| Crystal | Space group | System | Method | Remark | Result | expt. |
|---|---|---|---|---|---|---|
| Al3Cu4 (11-20) | R3m | 5.4 Å thin film | BLYP | - | calculated E_g 0.00 eV | bulk Al3Cu4 (monoclinic): band gap = 0 eV (metallic, no gap) |
| Au4Mg5Ge (101) | P4/mmm | 9.5 Å thin film | DFT (PBEsol) | - | work function Φ 3.82 eV | - |
| Zn2PdCaGe | C2 | gold on the zinc site (5-fold site), 1-in-10 replacement | DFT (r2SCAN) | doubtful: the cells may differ in a second way, such as a distortion that only some of them made, so their differences needn't come from the stated change | substitution energy -0.44 eV | - |
| Y8CP3S4 | R-3m | chlorine on the sulfur site (site 1 of 2), 1-in-8 replacement | DFT (PBEsol) | - | average DOS within approximately ±0.4 eV of the Fermi level 0.295 states/eV per atom | - |
| LaYGa2 | P4/mmm | (110) surface, 15.3 Å film | optB88-vdW | - | average DOS within approximately ±0.2 eV of the Fermi level 0.588 states/eV per atom | - |
| Al3InB2As6 | P1 | gallium on the aluminum site (site 2 of 3), 1-in-6 replacement | M05-2X | - | calculated maximum gap around the Fermi energy 2.753 eV; calculated occupied-unoccupied gap 2.753 eV | - |
| Sr4SbP2 | I-42d | neutral xenon at an interstitial site, 28-atom supercell | DFT (r2SCAN) | doubtful: the cells may differ in a second way, such as a distortion that only some of them made, so their differences needn't come from the stated change | average DOS within approximately ±0.4 eV of the Fermi level 0.011 states/eV per atom | - |
| trirutile VTa2O6 (100) | - | 7.1 Å thin film | PBEsol+SOC | not the ground state | magnetic moment 0.26 Bohr magnetons per atom | - |
| Al3RuHf2 (10-10) | P6_3/mmc | 4.5 Å thin film | DFT (PBEsol) | - | average DOS within approximately ±0.2 eV of the Fermi level 1.088 states/eV per atom | - |
| Zr3GaN | Cmcm | - | r2SCAN+D3(BJ) | - | average DOS within approximately ±0.4 eV of the Fermi level 0.542 states/eV per atom | - |
| Mg2SrH6 | P-31m | gold on the magnesium site, 1-in-6 replacement | DFT (PBEsol) | - | net magnetic moment of the simulation cell (spin only) 0.992 μ_B; maximum site-projected spin moment 0.211 μ_B | - |
| orthorhombic beryllium silicon nitride | Pna2_1 | neutral beryllium antisite on the silicon site, 32-atom supercell | DFT (LDA) | doubtful | net magnetic moment of the simulation cell (spin only) 0.283 μ_B | - |
| CdHg2Zn3S6 | P3m1 | B substituting for Zn (site 2 of 3), 1 in 9 | optB88-vdW | doubtful: it includes the strain energy of another functional's geometry | substitution energy 2.75 eV | - |
| Zn2SnCs2Te4 (010) | C2/m | 6.7 Å thin film | vdW-DF3-opt1 | doubtful: it includes the strain energy of another functional's geometry | surface energy γ 0.40 J m⁻² | - |
| VPtS4 | C2/m | - | PBEsol+DMFT | - | largest paramagnetic-state d-shell local moment at long times 0.708 μ_B; maximum equal-time d-shell moment 1.899 μ_B | - |
| V3Cu | Cmmm | (010) surface, 9.7 Å film | HISS | - | average DOS within approximately ±0.2 eV of the Fermi level 0.665 states/eV per atom | - |